First-principles data

ZnPbS2 (P4mm) by optB88-vdW -> lowest zone-center optical phonon frequency (negative if imaginary) 49.61 1/cm
Sn2HfGeAs4 (Cm) by PET-OMAD-S (machine-learned potential) -> lowest zone-center optical phonon frequency (negative if imaginary) -54.48 1/cm
InC (P63/mmc) by MACE-MPA-0 (machine-learned potential) -> lowest zone-center optical phonon frequency (negative if imaginary) -42.60 1/cm
macedonite (PbTiO3), ε_biax = -0.8% in the (001) plane by PET-MAD-S 1.6 (machine-learned potential) -> lowest zone-center optical phonon frequency (negative if imaginary) 97.63 1/cm
SnSiO4 (C2) by PBEsol -> lowest zone-center optical phonon frequency (negative if imaginary) 41.14 1/cm
AuAsP2Se7 (C2) by SevenNet-l3i5+D3(BJ) (machine-learned potential) -> lowest zone-center optical phonon frequency (negative if imaginary) 24.03 1/cm
Ga2ScAlO6 (R3) by MACE-MPA-0 (machine-learned potential) -> lowest zone-center optical phonon frequency (negative if imaginary) 157.8 1/cm
CsCl-type TiRu, ε_biax = -1.6% in the (110) plane by r2SCAN -> lowest zone-center optical phonon frequency (negative if imaginary) 228.7 1/cm
TiVO4 (I-4m2) by MACE-MPA-0 (machine-learned potential) -> lowest zone-center optical phonon frequency (negative if imaginary) 26.47 1/cm
NbRu2Al (Fm-3m) by MACE-MPA-0 (machine-learned potential) -> lowest zone-center optical phonon frequency (negative if imaginary) 204.0 1/cm
CuBiPCl (P3m1) by LDA -> lowest zone-center optical phonon frequency (negative if imaginary) 38.06 1/cm
LaCuMo2O6 (P4/mmm) by PBE -> lowest zone-center optical phonon frequency (negative if imaginary) -64.37 1/cm
Ga2AlSbAs2 (P3m1) by PBEsol -> lowest zone-center optical phonon frequency (negative if imaginary) 45.72 1/cm
Pb2HfTiO6 (Pmm2) by r2SCAN -> lowest zone-center optical phonon frequency (negative if imaginary) -28.60 1/cm
TaP (I41md), -4.5% uniaxial strain along [100] by LDA -> lowest zone-center optical phonon frequency (negative if imaginary) 143.9 1/cm
Bi2S3 (R-3m), ε_biax = +0.75% in the (0001) plane by rev-vdW-DF2 -> lowest zone-center optical phonon frequency (negative if imaginary) 41.15 1/cm
ZrPtGe (F-43m) by PET-MAD-S 1.6+D3(BJ) (machine-learned potential) -> lowest zone-center optical phonon frequency (negative if imaginary) 184.0 1/cm
MgZrS3 (P1) by MACE-MPA-0 (machine-learned potential) -> lowest zone-center optical phonon frequency (negative if imaginary) 50.99 1/cm
TiAl (P-6m2), +2% biaxial strain parallel to (0001), zero out-of-plane strain by PBE -> lowest zone-center optical phonon frequency (negative if imaginary) 175.1 1/cm
InNiBr3 (Pnma) by PET-OMat-S (machine-learned potential) -> lowest zone-center optical phonon frequency (negative if imaginary) 20.94 1/cm
ZrSn3S8 (R-3m), uniaxially strained by +1.6% along [0001], zero transverse strain by PBE -> lowest zone-center optical phonon frequency (negative if imaginary) -32.04 1/cm
Ti2VTa2C5 (R-3m) by PET-OMAD-S (machine-learned potential) -> lowest zone-center optical phonon frequency (negative if imaginary) 93.08 1/cm
matlockite-type YOCl, ε_biax = +3% in the (001) plane by PBEsol -> lowest zone-center optical phonon frequency (negative if imaginary) 70.93 1/cm, one-third of the trace of the high-frequency dielectric tensor 4.416, long-wavelength index of refraction (isotropic average) 2.101, optical birefringence (extraordinary minus ordinary) -0.065
VFeSb (F-43m) by LDA -> lowest zone-center optical phonon frequency (negative if imaginary) 223.6 1/cm